compound & symmetry & system & lab value & method & remark & result \\
\hline
BBe₂F₂FrO₃ & R32, #155 & -1% isotropic strain within the (0001) plane & - & r²SCAN & - & cell volume per atom 14.0 A^3/atom \\
ZrTiAu8 & P4/m & - & - & PET-OMAD-S (machine-learned potential) & - & polycrystalline shear modulus in the Voigt-Reuss-Hill approximation 44.65 GPa; Hill Young's modulus E_H 122.8 GPa; Γ-point frequency of the computational cell's topmost phonon branch 200.7 cm⁻¹; excess enthalpy over a mechanical mixture of I4/m TiAu₄ and I4/m ZrAu₄ 1.504 meV/atom; ν_VRH 0.375; polycrystalline P-wave velocity 3.645 km s⁻¹ \\
Ba5Sb2OSe & P4/mmm & - & - & GGA-PBEsol & - & lowest ω_opt(Γ) (< 0 if imaginary) -90.09 cm⁻¹ \\
intermetallic VRh₂Ni & P4/mmm, #123 & keeping the TiRh₂Ni lattice & - & GGA-PBEsol & - & N(E) within ~0.2 eV of E_F 1.012 states/eV per atom; mean carrier speed at the Fermi energy 2.555 10⁵ m/s; largest single-site spin moment (m_max) 0.000 Bohr magnetons \\
yttrium zirconium telluride YZrTe & P4/nmm, #129 & - & - & AM05 & - & N(E) within ~0.2 eV of E_F 0.541 states/eV per atom \\
intermetallic Ta₄Au & I4/m, #87 & +1% isotropic strain within the (110) plane & - & EAM (force field) & - & cell volume per atom 18.5 A^3/atom \\
calcium magnesium germanide CaMgGe & P4/nmm, #129 & - & - & PET-OMat-S (machine-learned potential) & - & elastic tensor component C44 33.93 GPa; ν_VRH 0.203; polycrystalline P-wave velocity 5.206 km s⁻¹; v_t (polycrystal) 3.176 km s⁻¹; Debye temperature from elastic wave velocities 362.1 K \\
AuSn & P21/m & - & AuSn (NiAs type, P63/mmc): formation enthalpy -30.1 kJ/mol, or -0.156 eV/atom (298 K) & DFT-LDA & - & formation energy from the elements -0.13 eV per atom \\
intermetallic Ta₂Ru₃Al & P4/mmm, #123 & - & - & MS2 & - & cell volume per atom 14.7 A^3/atom \\
intermetallic CaLi₂ & Fd3̄m, #227 & keeping the CaAl₂ lattice & - & GGA-PBEsol & - & dimensionless electron–phonon coupling λ_el-ph 0.497; mean free path l_e of conduction electrons at 300 K 4.107 nm \\
15R-CSi & - & +1.6% isotropic strain within the (112̄0) plane & - & vdW-DF-C09 & - & E(ε) − E(0) 8.999 meV/atom; average of the two in-plane principal stresses (tension taken as positive) 8.281 GPa \\
potassium lanthanum niobium oxide KLa₂NbO₆ & C2/m, #12 & +2% biaxial strain parallel to (001), zero out-of-plane strain & - & r²SCAN & - & E(ε) − E(0) 9.161 meV/atom; average of the two in-plane principal stresses (tension taken as positive) 4.367 GPa \\
C₆Si₃Ta₂Ti & P3m1, #156 & - & - & HISS & - & cell volume per atom 11.9 A^3/atom \\
intermetallic TaIr & Cmmm, #65 & keeping the VIr lattice & - & MACE-MPA-0 (machine-learned potential) & without LO-TO splitting & highest optical phonon frequency at Γ 259 cm⁻¹ \\
As₂AuSb & I4̄2d, #122 & - & - & GGA-PBEsol & - & cell volume per atom 26.7 A^3/atom \\
intermetallic Ta₃NbRh₄In₂ & Amm2, #38 & +1.6% isotropic strain within the (010) plane & - & rev-vdW-DF2 & - & N(E) within ~0.2 eV of E_F 0.733 states/eV per atom \\
zirconium zinc silicide ZrZn₂Si & P4/mmm, #123 & - & - & vdW-DF2 & - & resistivity–mean free path product in the basal plane 11.41 10⁻¹⁶ Ω m²; c-axis resistivity scaling figure of merit (ρ_0λ) 14.66 10⁻¹⁶ Ω m² \\
AlCsGaRbS₄ & C2, #5 & - & - & GGA-PBEsol & - & cell volume per atom 29.1 A^3/atom \\
Sn3Ge3Se2Te4 & Cm & at 1.5 GPa & - & r²SCAN+rVV10 & - & distance from germanium to the furthest atom in its first coordination sphere 3.071 Å; volumetric change -3.798 % \\
Ba₂C₄CaO₁₂Zn & Pm, #6 & - & - & GGA-PBEsol & - & electron band mass 1.00 mₑ \\
As₄B₄GaSb & Imm2, #44 & - & - & GGA-PBEsol & - & bulk modulus B_0 113 GPa \\
intermetallic Mn₂CoSn & F4̄3m, #216 & - & - & HSE & - & lowest ω_opt(Γ) (< 0 if imaginary) 133.3 cm⁻¹ \\
intermetallic Mo₂PtNi & Pmm2, #25 & - & - & SevenNet-0 (machine-learned potential) & - & cell volume per atom 14.5 A^3/atom \\
InAl3P2Sb2 & Cm & +1% biaxial strain in the (001) plane & - & RS-DDH & - & calculated E_g^dir 1.640 eV \\
silver gold selenide Ag₃AuSe₂ & R32, #155 & - & - & vdW-DF3-opt2 & - & electron band mass 0.37 mₑ \\
Al₄AsSb₃ & Amm2, #38 & - & - & r²SCAN & - & lowest ω_opt(Γ) (< 0 if imaginary) 55.13 cm⁻¹; directionally averaged lattice thermal conductivity κ_L at 300 K 41.19 W/(m·K); average lattice thermal conductivity of the isotopically pure crystal at 300 K 42.44 W/(m·K) \\
Mg3Er & Fm-3m & - & - & HSE & - & N(E) within ~0.2 eV of E_F 0.414 states/eV per atom; electron spin polarization in an energy window around E_F 10.00 %; largest single-site spin moment (m_max) 3.063 Bohr magnetons \\
HfNbCSb & P63mc & - & - & PET-OMat-S (machine-learned potential) & - & polycrystalline shear modulus in the Voigt-Reuss-Hill approximation 73.74 GPa; Hill Young's modulus E_H 190.7 GPa; elastic tensor component C11 234.0 GPa; elastic tensor component C12 96.54 GPa; elastic tensor component C13 126.2 GPa; elastic tensor component C33 218.7 GPa \\
Ga₂STe₂ & Cc, #9 & - & - & r²SCAN+D4 & doubtful: it includes the strain energy of another functional's geometry & formation energy from the elements -0.53 eV per atom \\
Al4As3Sb & Pmm2 & at 3 GPa & - & DSH & - & calculated electronic band gap 1.46 eV \\
intermetallic WPt₂ & I4/mmm, #139 & - & - & r²SCAN+SOC & - & calculated electronic band gap 0.00 eV \\
Lu6CoO12 & R-3 & - & - & GGA-PBEsol & - & total magnetic moment per atom 0.15 Bohr magnetons per atom \\